Simulation summary

Task: estimate the r2SCAN+rVV10 result for tetragonal zirconia-type HfO₂ (001) with a Hf (0001) overlayer.
Answer: separation between the metal and substrate slabs 1.45 Å

Task: estimate the r2SCAN+rVV10 with HSE06 band edges result for a Pm-3m Ti₃InN (100) contact on Pm-3m BaZrO₃ (100) (remark: this method failed a lab check: a barrier's change between two metals on one substrate).
Answer: n-type SBH 0.765 eV and p-type SBH 3.91 eV